Simulation summary

monoclinic HgPb₅STe₅ (Cm) by PBE => volume 40.9 Å³ per atom
orthorhombic Br₅CsPbSn (Fmmm) by PBE => hole mass (harmonic mean over directions) 1.841 m_e
akimotoite (magnesium metasilicate) by PBE => formation energy -2.72 eV per atom; vs measured: formation enthalpy -1509 kJ/mol (akimotoite, 298 K)
Fe2Co3Ni3 (R-3m) by PBEsol => formation energy 0.08 eV per atom
tetragonal InMg₄NbO₈ (I4̄) by LDA => hole mass (harmonic mean over directions) 3.587 m_e
monoclinic GeSi₃ (Cm), biaxially strained by -1% in the (001) plane by PBEsol => volume 20.4 Å³ per atom
trigonal CuInPd (P3m1) by PBE => volume 16.3 Å³ per atom
monoclinic TaW (P2/m), uniaxial strain ε = +0.5% along [100] by r2SCAN => lattice constant a 2.829 Å, lattice constant b 4.555 Å, lattice constant c 10.48 Å, density 18.00 g/cm³, mean distance to the nearest neighbour 2.748 Å, shortest distance from Ta to its first shell of neighbours 2.739 Å
Hf₃S₄Se₂, 2D form by PBEsol => mean distance to the nearest neighbour 2.553 Å, height between the outermost atoms 3.283 Å, lattice constant a 3.638 Å, mean distance from the Hf site to its 6 nearest neighbours 2.575 Å
monoclinic HfO₈Si₃ (C2/m) by rSCAN => electron effective mass 0.97 electron masses
hexagonal SiTa₂V₃ (P6₃/mmc) by r2SCAN => lattice constant a 4.922 Å, lattice constant c 8.351 Å, density 10.29 g/cm³, mean distance to the nearest neighbour 2.587 Å, shortest distance from Ta to its first shell of neighbours 2.888 Å, longest distance from Ta to its first shell of neighbours 3.147 Å
cubic BaHfO₆SrTi (F4̄3m) by PBEsol (remark: without LO-TO splitting) => highest zone-center phonon 820 cm⁻¹
rhombohedral C₅Ge₂PbSi₆ (R3m) by rev-vdW-DF2 => density 4.721 g/cm³, mean distance to the nearest neighbour 2.034 Å, lattice constant a 3.237 Å, lattice constant c 67.58 Å, mean distance from the Pb site to its 4 nearest neighbours 2.189 Å
cubic VW (Pm3̄m) by PBEsol => density of states within about 0.2 eV of the Fermi level 0.793 states/eV per atom, mean Fermi velocity 5.768 10⁵ m/s
4H-germanium, biaxially strained by +2% in the (0001) plane by GFN1-xTB (tight binding) => energy relative to the unstrained cell 8.069 meV/atom, mean in-plane stress, positive in tension 2.508 GPa
cubic N₈SiTi₅ (F4̄3m), biaxially strained by +1% in the (001) plane by r2SCAN => volume 10.5 Å³ per atom
orthorhombic B₄ScTa (Pmmm) by PET-OMAD-S (machine-learned potential) => formation energy -0.92 eV per atom
pyrochlore cadmium pyrotantalate, biaxially strained by +4.5% in the (110) plane by PBEsol => electron effective mass 0.29 electron masses
orthorhombic Co₃Fe₄Ni (Pmm2) by PBEsol => formation energy 0.07 eV per atom
BSb (F-43m) by PW91 => hole mass (harmonic mean over directions) 0.206 m_e
hcp Ni (P63/mmc) by PBE => lowest optical phonon at the zone centre (negative if imaginary) 131.8 cm⁻¹
tetragonal C₁₄GeSn (P4̄m2), biaxially strained by -1% in the (001) plane by r2SCAN => theoretical smallest direct gap 1.889 eV
hexagonal dinickel germanide (P6₃/mmc), 10 GPa by LAK (remark: doubtful: the average over energy may be far from the value at the Fermi level itself, and can even change the other way) => density of states within about 0.2 eV of the Fermi level 0.549 states/eV per atom
trigonal GaGe₂SbTe₅ (P3m1) by PET-OMat-S (machine-learned potential) (remark: doubtful: it includes the strain energy of another functional's geometry) => formation energy -0.13 eV per atom